Q: What does PET-OMat-S (machine-learned potential) give for MgCuO2 (R-3m)?
A: The volume is 9.7 Å^3/atom.

Q: What does r2SCAN meta-GGA give for monoclinic NaMnF5 (C2/c)?
A: The largest on-site spin moment is 2.760 Bohr magnetons.